Computed values

Crystal	Case	Method	Remark	Result
Mo(N(CH3)2)4/Si2H6 thermal ALD process for Mo on Mo(110)	doses: 10 Pa for 2 s then 100 Pa for 10 s, with 5 s purges	a mean-field microkinetic model on rev-vdW-DF2 (worse than guessing on published processes)	this model missed its lab check; the model has no sink for the precursor's carbon, so any that stays limits growth; saturation is unsure, as dense layers rebuild the surface; no growth of Mo, with solid SiC favoured; that may be false, as this functional puts deposition too far uphill	net growth per cycle (GPC) of Mo at 200 °C 0.00 atoms/nm²
thermal ALD of MoSi2 on Si-terminated hexagonal MoSi2(10-11) from MoF6, then SiH4, then H2	doses: 10 Pa for 2 s then 100 Pa for 10 s then 100 Pa for 10 s, with 5 s purges	a mean-field microkinetic model on optB88-vdW//rev-vdW-DF2 (worse than guessing on published processes)	this model missed its lab check; some by-products' volatility is assumed; saturation is unsure, as dense layers rebuild the surface; self-limited growth; the amount may depend on the film's assumed reach	net growth per cycle (GPC) of Mo at 200 °C 8.7 atoms/nm²; net growth per cycle (GPC) of Si at 200 °C 17 atoms/nm²; net growth per cycle (GPC) of Mo at 300 °C 13 atoms/nm²; net growth per cycle (GPC) of Si at 300 °C 26 atoms/nm²; net growth per cycle (GPC) of Mo at 400 °C 15 atoms/nm²; net growth per cycle (GPC) of Si at 400 °C 30 atoms/nm²
thermal ALD of Mo3Si on Si-terminated Mo3Si(110) from Mo((CH3)3CN)2(N(CH3)2)2, then SiCl4, then H2	doses: 10 Pa for 2 s then 100 Pa for 10 s then 100 Pa for 10 s, with 5 s purges	a mean-field microkinetic model on optB88-vdW//rev-vdW-DF2 (worse than guessing on published processes)	this model missed its lab check; growth from the precursor alone may be false; the model has no sink for the precursor's carbon, so any that stays limits growth; saturation is unsure, as dense layers rebuild the surface; no growth of Mo3Si, with solid Si3N4 favoured; that may be false, as this functional puts deposition too far uphill	net growth per cycle (GPC) of Mo at 200 °C 0.00 atoms/nm²; net growth per cycle (GPC) of Si at 200 °C 0.00 atoms/nm²